Calculated properties

An O atom (neighbours Ga at 1.87 Å (which has 4 O), Zn at 1.95 Å (4 O), Zn at 2.06 Å (4 O), Zn at 2.31 Å (4 O); 2.41 Å from the defect) at interstitial H (charge 0; as H on metal; nearest metals Zn at 1.7 Å, In at 2.2 Å, Zn at 2.4 Å, Zn at 2.6 Å and Zn at 3.2 Å) in a-InGaZnO (In:Ga:Zn = 1:1:2) was studied in DFT (r2SCAN) (remark: a learned potential made the glass; the structure isn't a minimum in HSE06; this form is never the stable one in HSE06), where its A_iso(¹⁷O) equals -45.8 MHz, its ¹⁷O HFC tensor principal value of least magnitude equals -24.8 MHz, its ¹⁷O HFC tensor principal value of intermediate magnitude equals -25.0 MHz and its largest-magnitude ¹⁷O A-tensor principal component equals -87.7 MHz.
An O atom (neighbours Ga at 1.87 Å (which has 3 O), Ga at 1.89 Å (4 O), In at 2.06 Å (6 O); 2.97 Å from the defect) at an O vacancy (charge +1; the missing O was bonded to 3 In and 1 Ga; nearest metals Ga at 1.8 Å, In at 2.3 Å, In at 2.5 Å, In at 2.7 Å and Ga at 3.3 Å) in amorphous InGaZnO4 of low density (5.53 g/cm³) was studied in DFT (r2SCAN) (remark: not checked against measurements; a learned potential made the glass; this form is never the stable one in HSE06), where its A_iso(¹⁷O) equals -31.7 MHz, its ¹⁷O HFC tensor principal value of least magnitude equals -21.4 MHz, its ¹⁷O HFC tensor principal value of intermediate magnitude equals -21.9 MHz and its largest-magnitude ¹⁷O A-tensor principal component equals -51.7 MHz.
An O atom (neighbours In at 2.12 Å (which has 4 O), In at 2.23 Å (4 O), In at 2.25 Å (6 O), In at 2.33 Å (6 O); 2.53 Å from the defect) at an O vacancy (charge +1; the missing O was bonded to 3 In and 1 Zn; nearest metals In at 1.7 Å, Zn at 2.4 Å, In at 2.7 Å, In at 2.9 Å and In at 2.9 Å) in amorphous In-Zn oxide (In:Zn = 5:1) was studied in HSE06 on r2SCAN geometries (remark: not checked against measurements; a learned potential made the glass; it may ionize in a larger cell; this form is never the stable one in HSE06), where its A_iso(¹⁷O) equals -70.6 MHz, its ¹⁷O HFC tensor principal value of least magnitude equals -60.9 MHz, its ¹⁷O HFC tensor principal value of intermediate magnitude equals -61.5 MHz and its largest-magnitude ¹⁷O A-tensor principal component equals -89.5 MHz.
An O atom (neighbours Ga at 1.83 Å (which has 4 O), Ga at 1.92 Å (3 O), Ga at 2.04 Å (5 O), Ga at 2.29 Å (6 O); 2.67 Å from the defect) at an O vacancy (charge +1; the missing O was bonded to 3 Ga; nearest metals Ga at 1.9 Å, Ga at 2.4 Å, Ga at 3.0 Å, Ga at 3.2 Å and Ga at 3.7 Å) in amorphous form of Ga₂O₃ was studied in HSE06 on r2SCAN geometries (remark: not checked against measurements; a learned potential made the glass; this form is never the stable one in HSE06), where its A_iso(¹⁷O) equals -72.8 MHz, its ¹⁷O HFC tensor principal value of least magnitude equals -59.6 MHz, its ¹⁷O HFC tensor principal value of intermediate magnitude equals -59.9 MHz and its largest-magnitude ¹⁷O A-tensor principal component equals -98.8 MHz.
An O atom (neighbours Ga at 1.86 Å (which has 4 O), Ga at 1.88 Å (4 O), Ga at 1.92 Å (3 O); 3.09 Å from the defect) at an O vacancy (charge +1; the missing O was bonded to 2 Ga and 1 Zn; nearest metals Ga at 1.8 Å, Zn at 2.2 Å, Ga at 2.9 Å, Zn at 2.9 Å and Ga at 3.2 Å) in amorphous Ga-Zn oxide (Ga:Zn = 1:1) was studied in LAK on r2SCAN geometries (remark: not checked against measurements; a learned potential made the glass; this form is never the stable one in HSE06), where its A_iso(¹⁷O) equals -52.4 MHz, its ¹⁷O HFC tensor principal value of least magnitude equals -45.1 MHz, its ¹⁷O HFC tensor principal value of intermediate magnitude equals -45.4 MHz and its largest-magnitude ¹⁷O A-tensor principal component equals -66.8 MHz.
Within DFT (r2SCAN), an O atom (neighbours Ga at 1.82 Å (which has 3 O), Zn at 1.92 Å (4 O), Zn at 2.04 Å (5 O); 2.93 Å from the defect) at an O vacancy (charge +1; the missing O was bonded to 2 Ga and 2 Zn; nearest metals Zn at 1.7 Å, Ga at 1.8 Å, Ga at 2.2 Å, Zn at 2.9 Å and Ga at 3.6 Å) in amorphous gallium zinc oxide with an atomic Ga:Zn ratio of 1:2 (remark: not checked against measurements; a learned potential made the glass; this form is never the stable one in HSE06) is found to have an A_iso(¹⁷O) of -37.0 MHz, a ¹⁷O HFC tensor principal value of least magnitude of -23.0 MHz, a ¹⁷O HFC tensor principal value of intermediate magnitude of -23.2 MHz and a largest-magnitude ¹⁷O A-tensor principal component of -64.7 MHz.
An O atom (neighbours Ga at 1.83 Å (which has 3 O), Ga at 1.86 Å (4 O), Zn at 1.98 Å (4 O); 3.03 Å from the defect) at an O vacancy holding two H (charge +1; as H2; the missing O was bonded to 3 Ga; nearest metals Ga at 1.9 Å, Ga at 2.4 Å, Ga at 2.8 Å, Ga at 3.0 Å and Ga at 3.2 Å) in a-InGaZnO (In:Ga:Zn = 1:4:1) was studied in HSE06 on r2SCAN geometries (remark: not checked against measurements; a learned potential made the glass; this form is never the stable one in HSE06), where its A_iso(¹⁷O) equals -58.7 MHz, its ¹⁷O HFC tensor principal value of least magnitude equals -47.4 MHz, its ¹⁷O HFC tensor principal value of intermediate magnitude equals -48.3 MHz and its largest-magnitude ¹⁷O A-tensor principal component equals -80.4 MHz.
Within HSE06 on r2SCAN geometries, an O atom (neighbours In at 2.05 Å (which has 5 O), In at 2.10 Å (5 O), In at 2.12 Å (4 O); 2.32 Å from the defect) at an O vacancy (charge +1; the missing O was bonded to 3 In; nearest metals In at 1.8 Å, In at 2.1 Å, In at 2.3 Å, In at 3.1 Å and Ga at 3.3 Å) in a-InGaZnO (In:Ga:Zn = 2:1:1) (remark: not checked against measurements; a learned potential made the glass; it may ionize in a larger cell; this form is never the stable one in HSE06) is found to have an A_iso(¹⁷O) of -98.0 MHz, a ¹⁷O HFC tensor principal value of least magnitude of -91.0 MHz, a ¹⁷O HFC tensor principal value of intermediate magnitude of -91.0 MHz and a largest-magnitude ¹⁷O A-tensor principal component of -111 MHz.
An O atom (neighbours Ga at 1.82 Å (which has 3 O), Zn at 1.89 Å (5 O), Zn at 1.93 Å (4 O); 2.41 Å from the defect) at an O vacancy (charge +1; the missing O was bonded to 1 In, 2 Ga and 1 Zn; nearest metals Ga at 1.8 Å, In at 1.9 Å, Ga at 2.1 Å, Zn at 2.5 Å and Zn at 3.5 Å) in a-InGaZnO (In:Ga:Zn = 1:2:1) was studied in HSE06 on r2SCAN geometries (remark: not checked against measurements; a learned potential made the glass; this form is never the stable one in HSE06), where its A_iso(¹⁷O) equals -31.7 MHz, its ¹⁷O HFC tensor principal value of least magnitude equals -21.2 MHz, its ¹⁷O HFC tensor principal value of intermediate magnitude equals -21.4 MHz and its largest-magnitude ¹⁷O A-tensor principal component equals -52.6 MHz.
Within DFT (r2SCAN), an O atom (neighbours Ga at 1.84 Å (which has 3 O), Ga at 1.88 Å (4 O), In at 2.10 Å (5 O); 3.09 Å from the defect) at an O vacancy (charge +1; the missing O was bonded to 3 Ga; nearest metals Ga at 1.8 Å, Ga at 2.5 Å, Ga at 2.7 Å, In at 3.0 Å and Ga at 3.3 Å) in amorphous indium gallium oxide with an atomic In:Ga ratio of 1:1 (remark: not checked against measurements; a learned potential made the glass; it may ionize in a larger cell; this form is never the stable one in HSE06) is found to have an A_iso(¹⁷O) of -83.0 MHz, a ¹⁷O HFC tensor principal value of least magnitude of -76.0 MHz, a ¹⁷O HFC tensor principal value of intermediate magnitude of -77.0 MHz and a largest-magnitude ¹⁷O A-tensor principal component of -97.0 MHz.
Within HSE06 on r2SCAN geometries, an O atom (neighbours Ga at 1.84 Å (which has 4 O), Ga at 1.88 Å (3 O), Ga at 1.93 Å (5 O); 2.98 Å from the defect) at an O vacancy (charge +1; the missing O was bonded to 3 Ga; nearest metals Ga at 1.7 Å, Ga at 1.8 Å, Ga at 2.3 Å, Ga at 3.4 Å and Ga at 3.4 Å) in amorphous gallium zinc oxide with an atomic Ga:Zn ratio of 5:1 (remark: not checked against measurements; a learned potential made the glass; this form is never the stable one in HSE06) is found to have an A_iso(¹⁷O) of -64.6 MHz, a ¹⁷O HFC tensor principal value of least magnitude of -53.8 MHz, a ¹⁷O HFC tensor principal value of intermediate magnitude of -54.3 MHz and a largest-magnitude ¹⁷O A-tensor principal component of -85.7 MHz.
An O atom (neighbours Ga at 1.80 Å (which has 3 O), Zn at 1.94 Å (4 O), Zn at 2.01 Å (4 O); 1.85 Å from the defect) at an O vacancy (charge +1; the missing O was bonded to 2 Ga and 1 Zn; nearest metals Ga at 1.6 Å, Ga at 1.9 Å, Zn at 2.1 Å, Zn at 3.8 Å and Ga at 3.8 Å) in amorphous In-Ga-Zn oxide (In:Ga:Zn = 1:3:2) was studied in DFT (r2SCAN) (remark: not checked against measurements; a learned potential made the glass; this form is never the stable one in HSE06), where its A_iso(¹⁷O) equals -50.4 MHz, its ¹⁷O HFC tensor principal value of least magnitude equals -37.2 MHz, its ¹⁷O HFC tensor principal value of intermediate magnitude equals -37.6 MHz and its largest-magnitude ¹⁷O A-tensor principal component equals -76.5 MHz.
Within DFT (r2SCAN), an O atom (neighbours Ga at 1.85 Å (which has 4 O), Zn at 1.92 Å (4 O), In at 2.08 Å (4 O); 3.16 Å from the defect) at an O vacancy holding one H (charge 0; as H on metal; the missing O was bonded to 1 In and 2 Ga; nearest metals Ga at 1.9 Å, In at 1.9 Å, Ga at 2.1 Å, Ga at 3.1 Å and Ga at 3.6 Å) in a-InGaZnO (In:Ga:Zn = 2:3:1) (remark: not checked against measurements; a learned potential made the glass; this form is never the stable one in HSE06) is found to have an A_iso(¹⁷O) of -57.9 MHz, a ¹⁷O HFC tensor principal value of least magnitude of -49.1 MHz, a ¹⁷O HFC tensor principal value of intermediate magnitude of -49.3 MHz and a largest-magnitude ¹⁷O A-tensor principal component of -75.4 MHz.
Within HSE06 on r2SCAN geometries, an O atom (neighbours Ga at 1.90 Å (which has 3 O), Zn at 2.00 Å (4 O), Zn at 2.04 Å (5 O), Zn at 2.04 Å (4 O); 2.76 Å from the defect) at an O vacancy (charge +1; the missing O was bonded to 1 Ga and 3 Zn; nearest metals Ga at 1.6 Å, Zn at 2.0 Å, Zn at 2.0 Å, Zn at 2.6 Å and Zn at 3.5 Å) in a-InGaZnO (In:Ga:Zn = 1:3:6) (remark: not checked against measurements; a learned potential made the glass; this form is never the stable one in HSE06) is found to have an A_iso(¹⁷O) of -44.5 MHz, a ¹⁷O HFC tensor principal value of least magnitude of -34.9 MHz, a ¹⁷O HFC tensor principal value of intermediate magnitude of -35.2 MHz and a largest-magnitude ¹⁷O A-tensor principal component of -63.5 MHz.
Within DFT (r2SCAN), an O atom (neighbours Ga at 1.84 Å (which has 4 O), Ga at 1.87 Å (4 O), Ga at 2.13 Å (4 O); 4.8 Å from the defect) at an O vacancy holding one H (charge 0; as H on metal; the missing O was bonded to 3 Ga; nearest metals Ga at 1.5 Å, Ga at 2.0 Å, Ga at 2.7 Å, Zn at 2.8 Å and Zn at 3.4 Å) in amorphous gallium zinc oxide with an atomic Ga:Zn ratio of 2:1 (remark: not checked against measurements; a learned potential made the glass; this form is never the stable one in HSE06) is found to have an A_iso(¹⁷O) of -155 MHz, a ¹⁷O HFC tensor principal value of least magnitude of -143 MHz, a ¹⁷O HFC tensor principal value of intermediate magnitude of -143 MHz and a largest-magnitude ¹⁷O A-tensor principal component of -179 MHz.